Calculations on the reaction Al(THF)* + THF(g) → Al(THF)2* at the added Al atom (originally bonded to 5 F) on α-AlF3(01-12) with one added AlF3 unit (1.92 nm² cell) with r²SCAN+rVV10 (remark: not checked against measurements; a state may be metastable) yield a ligand uptake energy (negative = exothermic) of -1.63 eV.

Calculations on the reaction Ti* + F* + H(Me2amd)(g) → Ti(Me2amd)* + HF(g) (Me2amd = N,N'-dimethylacetamidinate) at a top Ti atom (originally bonded to 4 O and 2 F) on anatase TiO2(101) covered with 10.3 F per nm² (1.16 nm² cell) with r²SCAN+rVV10 (remark: not checked against measurements) yield a ligand uptake energy (negative = exothermic) of 0.25 eV.

Calculations on the reaction Al* + NMe3(g) → Al(NMe3)* at a top Al atom (originally bonded to 3 F and 3 O) on fluorinated α-Al2O3(0001), with 10.2 F per nm² (in a rebuilt form of the surface, 1.37 nm² cell) with HSE06-D3(BJ)//r²SCAN+rVV10 (remark: not checked against measurements; a state may be metastable; the surface has many rebuilt forms, and lower ones may exist) yield a ligand uptake energy (negative = exothermic) of -1.79 eV.

Calculations on the reaction Zr(CH3COO)3* + F* + CH3COOH(g) → Zr(CH3COO)4* + HF(g) at the added Zr atom (originally bonded to 6 F) on β-phase ZrF4(100) with a single added ZrF4 unit (1.54 nm² cell) with r²SCAN+rVV10 (remark: not checked against measurements; a state may be metastable; crowded by its periodic images) yield a ligand uptake energy (negative = exothermic) of 0.04 eV.

With r²SCAN+rVV10, we obtain for the reaction Mg* + F* + iPrOH(g) → Mg(OiPr)* + HF(g) at a top Mg atom (originally bonded to 5 F) on (110)-oriented MgF2 surface (1.58 nm² cell) (remark: not checked against measurements) a ligand uptake energy (negative = exothermic) of 0.34 eV.

Calculations on the reaction Zr(SCH3)2* + CH3SH(g) → Zr(SCH3)3* + H* (on O) at a top Zr atom (originally bonded to 6 O) on bare m-ZrO2(-111) surface (1.33 nm² cell) with RPBE//r²SCAN+rVV10 (remark: not checked against measurements; a state may be metastable) yield a ligand uptake energy (negative = exothermic) of 1.18 eV.

With RPBE//r²SCAN+rVV10, we obtain for the reaction Ni* + Cl* + HNMe2(g) → Ni(NMe2)* + HCl(g) at the added Ni atom (originally bonded to 4 Cl) on NiCl2(10-14) with a single extra NiCl2 formula unit (1.44 nm² cell) (remark: not checked against measurements; its electronic state is in doubt) a ligand uptake energy (negative = exothermic) of 0.66 eV.

Calculations on the reaction Ga(NMe2)2* + F* + HNMe2(g) → Ga(NMe2)3* + HF(g) at a top Ga atom (originally bonded to 6 F) on GaF3(01-12) surface at a six-coordinate site (2.01 nm² cell) with rev-vdW-DF2//r²SCAN+rVV10 (remark: not checked against measurements; a state may be metastable) yield a ligand uptake energy (negative = exothermic) of -0.03 eV.

Calculations on the reaction Sc* + F* + Si(CH3)3(OCH3)(g) → Sc(OCH3)* + SiF(CH3)3(g) at a top Sc atom (originally bonded to 6 F) on ScF3(100) at its sixfold site (1.62 nm² cell) with RPBE//r²SCAN+rVV10 (remark: not checked against measurements) yield a ligand uptake energy (negative = exothermic) of 0.05 eV.

With r²SCAN+rVV10, we obtain for the reaction NiBr* + F* + HBr(g) → NiBr2* + HF(g) at a top Ni atom (originally bonded to 5 F) on (110)-oriented NiF2 surface (1.20 nm² cell) (remark: not checked against measurements; a state may be metastable) a ligand uptake energy (negative = exothermic) of -0.53 eV.